Computed values

Formula & Space group & Case & Functional & Result \\
\hline
rhombohedral Ge3C & R-3m, No. 166 & +2.4% biaxial strain in the (0001) plane, other dimensions held & AM05 & theoretical energy band gap 0.0 eV \\
hexagonal BaPdO3 & P6_3mc, No. 186 & +2.4% uniaxial strain along [11-20] & r²SCAN+D3(BJ)-ATM+SOC & mean atomic volume 15 A^3/atom \\
trigonal BGa2As2Sb & P3m1, No. 156 & - & r2SCAN meta-GGA & theoretical min. direct gap 1.018 eV \\
rutile VO2 & - & - & PBEsol+SOC & magnetization M 0.3 μB/atom \\
tetragonal In2GaAl2P5 & I-4m2, No. 119 & - & HSE06 hybrid DFT & theoretical min. direct gap 2.243 eV \\
hexagonal Zr2CdZn6 & P6/mmm, No. 191 & - & PET-OMAD-S (machine-learned potential) & enthalpy of formation -0.2 eV/atom \\
orthorhombic CaRhZn & Imma, No. 74 & - & DFT (PBEsol) & wavenumber of the lowest-lying optical phonon at the Brillouin zone centre (negative if imaginary) 102.3 cm^-1; total EPC strength λ 0.303; electronic mean free path at T = 300 K 7.241 nm \\
tetragonal K5AgO2Po & P4/mmm, No. 123 & - & r²SCAN+D3(BJ)-ATM & static ε_r 7 \\